First-principles data

With HSE06 on r2SCAN geometries, we obtain for O_C substitutional defect at a 30° Shockley partial with C core in carborundum (space group F$\bar{4}$3m) (Burgers vector 1/6⟨112⟩, line along ⟨110⟩, glide plane (111), core structure: glide set, with its core atoms paired along the line, one defect per 12.3 Å of line) (remark: the same calculation in r2SCAN missed its lab check in Si) an E$_{b}$ to the dislocation (E$_{b}$ > 0 attractive), E$_{F}$ − E$_{VBM}$ = 0.53 eV of 2.02 eV and an E$_{b}$ to the dislocation (E$_{b}$ > 0 attractive), E$_{F}$ − E$_{VBM}$ = 2.23 eV of 4.20 eV.